{"compound": "ordered Cd0.75Hg0.25S", "space_group": "R3m", "system": "+3% equibiaxial strain in (11-20), other strain components zero", "method": "GGA-PBEsol", "computed smallest valence-to-conduction band gap at the same k-point [eV]": 0.271}